Formula  Case  Functional  Remark  ΔBE(Zn 2p3/2) vs. the substrate peak [eV]
hydroxylated (0001) slab of wurtzite ZnO (bridging OH: 5.6 nm⁻²)  surface Zn atom (bonded to 3 O, and to Cl of the adsorbate; 1.3 Å below the adsorbate-free surface's top heavy atom) beside the adsorbed product of the step O-SnCl3* + H2O → O-SnCl2(OH)* + HCl (earlier: SnCl4 binds at O-H and loses Cl as HCl), adsorption density 0.92 nm⁻²  HSE06 ΔSCF on r2SCAN+rVV10 geometries  its lab check passed, but had no case like this; the slab has an unscreened polarization field; the slab's own field lowers the top's lines by roughly 0.2 eV against the substrate's; the product may have lower forms  0.19